DFT results

When the initial uptake of MoCl5 after the inhibitor acetylacetone (enol) (100 Pa; a full layer wherever it stays) on adsorbate-free C54-TiSi2(001) with respect to amorphous SiO2 with 4.1 surface OH groups/nm² (under 10 Pa of precursor) is calculated with transition-state theory on r2SCAN+rVV10 (no better than guessing on published processes) (remark: this method missed its lab check on sticking probabilities; first steps on ideal surfaces, not a film's selectivity; one patch of a glass that a learned potential made; the slab has a lower form; this approach missed its lab check on selectivity; uptake on SiO2 may be too low; uptake on TiSi2(001) may be too high), the log₁₀(r(TiSi2(001))/r(SiO2)), T = 250 °C is 1.0 and the log₁₀(r(TiSi2(001))/r(SiO2)), T = 400 °C is 0.9.